First-principles data

Compound; Symmetry; System; Method; Remark; Result
WZnSi2; I-4m2; -; r²SCAN; doubtful: the cell is unstable against strain in DFT; "c11 148.8 GPa; c12 293.4 GPa; c13 98.69 GPa; c33 265.1 GPa; c44 -0.67 GPa"
In3Al3P2As4; P3m1; (0001) in-plane biaxial strain of +0.75%; Hartree-Fock; -; calculated energy band gap 6.85 eV
TaCr3S8; R-3m; up-up-down spin configuration; HSE; -; net magnetic moment μ 0.20 Bohr magnetons per atom
WAu4; I4/m; -; HSE; -; calculated energy band gap 0.00 eV
reidite (ZrSiO4); I41/a; -; GGA-PBEsol; -; median energy of optical excitations 9.092 eV
ScPd6Ge2; P-62m; lattice fixed to that of ScPd6Sn2; HSE; -; calculated energy band gap 0.00 eV
Hf5Al2N3; R-3m; -; HSE; -; heat of formation -1.26 eV/atom
AgAlSe2; Amm2; -; MACE-MPA-0 (machine-learned potential); -; heat of formation -0.49 eV/atom